CuF₇Sn (#107) was studied in r²SCAN, where its magnetic moment equals 0.00 μB/atom.
Within an optimally tuned hybrid (PBE-based), defect chalcopyrite CdIn2Te4 (I-4) is found to have a tuned share of exact exchange at short range of 30.3 % and a spread of the Wannier function that it's tuned on of 3.47 Å².
AlCuMn₂Se₄ (#115) was studied in GGA-PBE, where its calculated band gap equals 0.80 eV.
Within r²SCAN, GaSc₄Zn (#99) is found to have a largest atomic moment of 0.32 μB, a magnetisation of 0.19 T, a size of the spin polarisation at Fermi level of 47 % and a lead of parallel spins over the best other order of 3 meV per magnetic atom.